First-principles data

Calculations on Ar trapped at a vacancy of Ir in IrAl in Pm-3m, cubic (argon with 8 Al and 6 Ir in its coordination shell) with r²SCAN (remark: the real crystal is probably full of vacancies, unlike this ideal one) yield an energy quantum of the softest of the three localised argon vibrations with the host held fixed of 26 meV, an Ar LVM energy (middle of 3 modes, fixed host) of 26 meV and an energy of the highest of the three local vibrational modes of Ar in a frozen host lattice of 26 meV.